DFT results

We ran r²SCAN+rVV10 on CrTaMo4Te6 [Pm] and found that its volume is 27.1 Å³ per atom.
We ran r2SCAN on MoNi2Cu [Pmmm] and found that its volume is 12.0 Å³ per atom.
We ran r2SCAN on YSnRuO6 [P-31c] and found that its volume is 12.8 Å³ per atom.
We ran r2SCAN on MoMn2 [P63/mmc] and found that its B_0 is 107 GPa.
When Hf2Te5 [P-3m1] is calculated with r2SCAN, the formation energy is -0.83 eV atom⁻¹.
We ran r2SCAN on Ba2Sb2Te5 [I4/mmm] and found that its maximum on-site magnetic moment is 0.25 μB, its net magnetization is 0.00 T, its absolute spin polarisation at the Fermi level is 0.00 % and its energy gain of the FM state over the most stable alternative spin configuration is -13 meV per magnetic atom.
We ran PBEsol on HfCuIn [F-43m] and found that its shear modulus is 66 GPa and its Young's modulus is 167 GPa.
We ran the RPA on the volume (on r²SCAN's orbitals) on K2Nb4O11 [P1] and found that its equilibrium volume V_0 within the random phase approximation (RPA) is 12.62 Å³ per atom.
We ran HSE06 on Cu4PdO5 [P42/m] and found that its calculated E_gap is 2.65 eV.
When SrLa2Al2SiO9 [I4/mmm] is calculated with HSE06, the calculated E_gap is 5.38 eV.
When ErZrSbO5 [Pca21] is calculated with r²SCAN+rVV10 (remark: 4f moments left out), the magnetization M is 0.00 Bohr magnetons per atom.
We ran AMSET (on r²SCAN's bands) on Bi2Mg8Te5 [C2] (light: 520, lifetime: 1, gap: HSE06, bands: semilocal) and found that its electron mobility μ_n in the solar cell is 336.0 cm²/(V s) and its μ_h in the photovoltaic cell is 8.5 cm²/(V s).